{"compound": "CaPt3Si", "space_group": "I4mm", "method": "r²SCAN+SOC", "DOS near EF (about ±0.2 eV) [states/eV per atom]": 0.237}
{"compound": "(100)-oriented tetragonal Ti2TaGe2 surface", "space_group": "P4/mbm", "system": "6.8 Å film", "method": "r2SCAN", "DOS near EF (about ±0.2 eV) [states/eV per atom]": 0.847}
{"compound": "Sc3RhNi2Sn3", "system": "(10-10) thin film, about 13 Å thick (on the ordered crystal's own axes), with Ti for the outermost Sc", "method": "HSE06", "DOS near EF (about ±0.2 eV) [states/eV per atom]": 0.246, "spin polarization near EF [%]": 23.79, "maximum local spin moment [μ_B]": 0.992}
{"compound": "(010)-oriented monoclinic Sc6As5Se surface", "space_group": "C2/m", "system": "5.7 Å film", "method": "HSE06", "DOS near EF (about ±0.2 eV) [states/eV per atom]": 0.330}
{"compound": "(11-20)-oriented rhombohedral HfTaNb2C4 surface", "space_group": "R3m", "system": "7.9 Å film", "method": "TM", "DOS near EF (about ±0.2 eV) [states/eV per atom]": 0.353}
{"compound": "(010)-oriented orthorhombic La3NiSi3 surface", "space_group": "Imm2", "system": "8.7 Å film", "method": "EV93", "DOS near EF (about ±0.2 eV) [states/eV per atom]": 1.030}
{"compound": "(110)-oriented monoclinic Ti8C3N2 surface", "space_group": "C2/m", "system": "5.1 Å film", "method": "PBEsol", "DOS near EF (about ±0.2 eV) [states/eV per atom]": 1.142}
{"compound": "(100)-oriented tetragonal SrPdAuSn2 surface", "space_group": "P4/nmm", "system": "9.3 Å film", "method": "HSEsol", "DOS near EF (about ±0.2 eV) [states/eV per atom]": 0.450}
{"compound": "(010)-oriented monoclinic Pd4CuSn surface", "space_group": "C2/m", "system": "17.2 Å film", "method": "PBEsol", "DOS near EF (about ±0.2 eV) [states/eV per atom]": 0.481}
{"compound": "tetragonal V5MoMn4", "space_group": "P4/mmm", "method": "PBEsol", "DOS near EF (about ±0.2 eV) [states/eV per atom]": 0.604}
{"compound": "(001)-oriented monoclinic ZrVSe4 surface", "space_group": "P2_1", "system": "13.1 Å film", "method": "PBEsol", "DOS near EF (about ±0.2 eV) [states/eV per atom]": 0.389, "spin polarization near EF [%]": 93.22, "maximum local spin moment [μ_B]": 1.111}
{"compound": "PuOI", "space_group": "P4/nmm", "method": "rev-vdW-DF2+SOC", "remark": "doubtful", "DOS near EF (about ±0.2 eV) [states/eV per atom]": 1.669}
{"compound": "rhombohedral Ti2CSb", "space_group": "R-3m", "method": "SCAN+rVV10", "DOS near EF (about ±0.2 eV) [states/eV per atom]": 0.803, "average electron speed at the Fermi level [10⁵ m/s]": 4.034}
{"compound": "monoclinic Nb2WS6", "space_group": "C2/m", "system": "free-standing 2D crystal, 2 layers", "method": "HSE06+D3(BJ)", "remark": "doubtful", "DOS near EF (about ±0.2 eV) [states/eV per atom]": 0.221}
{"compound": "(11-20)-oriented rhombohedral YRhAl4Ge2 surface", "space_group": "R-3m", "system": "10.2 Å film", "method": "r²SCAN+D3(BJ)+SOC", "remark": "doubtful", "DOS near EF (about ±0.2 eV) [states/eV per atom]": 0.308}
{"compound": "tetragonal BaPdSn3", "space_group": "I4mm", "method": "PBEsol", "DOS near EF (about ±0.2 eV) [states/eV per atom]": 0.343}